First-principles data

* amorphous InGaZnO4 of low density (5.53 g/cm³), Zn atom (neighbours O at 2.04, 2.12, 2.24 and 2.25 Å; H at 1.64 Å; nearest metal Ga at 2.92 Å; 1.64 Å from the defect) at interstitial H (charge -1; as H on metal; nearest metals Zn at 1.6 Å, Ga at 2.0 Å, Zn at 3.0 Å, Zn at 3.1 Å and In at 3.2 Å): LAK on r²SCAN geometries (remark: such values missed their lab check; a learned potential made the glass; usually not the lowest form at this charge) quadrupole coupling C_Q of ⁶⁷Zn -23.3 MHz, field-gradient asymmetry η 0.32
* amorphous 1:1:4 indium-gallium-zinc oxide, Zn atom (neighbours O at 1.96, 2.01 and 2.06 Å; H at 1.65 Å; nearest metal Zn at 2.91 Å; 1.65 Å from the defect) at interstitial H (charge -1; as H on metal; nearest metals Zn at 1.6 Å, Zn at 1.9 Å, Zn at 2.6 Å, Zn at 2.8 Å and Zn at 2.9 Å): r2SCAN meta-GGA (remark: such values missed their lab check; a learned potential made the glass; usually not the lowest form at this charge; includes a lasting rearrangement of the glass) quadrupole coupling C_Q of ⁶⁷Zn 16.6 MHz, field-gradient asymmetry η 0.41
* a-In-Zn-O (cation ratio In:Zn = 1:3), Zn atom (bonded to 4 O at 1.91 to 1.99 Å), quenched, defect-free, sample ID 1: LAK on r²SCAN geometries (remark: such values missed their lab check; a learned potential made the glass) quadrupole coupling C_Q of ⁶⁷Zn -11.4 MHz
* amorphous In-Ga-Zn oxide (In:Ga:Zn = 1:3:6), Zn atom (bonded to 4 O at 1.93 to 2.11 Å), defect-free, quenched sample 3: HSE06 on r²SCAN geometries (remark: such values missed their lab check; a learned potential made the glass) quadrupole coupling C_Q of ⁶⁷Zn 21.9 MHz
* amorphous 5:1:6 indium-gallium-zinc oxide, Zn atom (neighbours O at 1.93, 1.96, 2.16 and 2.30 Å; H at 1.65 Å; nearest metal Zn at 2.95 Å; 1.65 Å from the defect) at an O vacancy holding two H (charge +2; as one H on metal and a hydroxyl; the missing O was bonded to 1 In and 3 Zn; nearest metals Zn at 1.8 Å, In at 2.0 Å, Zn at 2.4 Å, Zn at 2.4 Å and In at 3.6 Å): HSE06 on r²SCAN geometries (remark: such values missed their lab check; a learned potential made the glass; includes a lasting rearrangement of the glass) quadrupole coupling C_Q of ⁶⁷Zn -21.7 MHz, field-gradient asymmetry η 0.30
* a-Ga-Zn-O (cation ratio Ga:Zn = 1:1), Zn atom (bonded to 4 O at 1.93 to 2.00 Å), quenched, defect-free, sample ID 1: HSE06 on r²SCAN geometries (remark: such values missed their lab check; a learned potential made the glass; the sign means little, as η is near 1) quadrupole coupling C_Q of ⁶⁷Zn 7.6 MHz
* amorphous 2:1:3 indium-gallium-zinc oxide, Zn atom (bonded to 4 O; to 3 O without the defect; 2.67 Å from the defect) at interstitial H (charge +1; as a hydroxyl; nearest metals Zn at 2.3 Å, Zn at 2.3 Å, Zn at 2.7 Å, Zn at 2.7 Å and Ga at 2.8 Å): LAK on r²SCAN geometries (remark: such values missed their lab check; a learned potential made the glass) quadrupole coupling C_Q of ⁶⁷Zn 36.4 MHz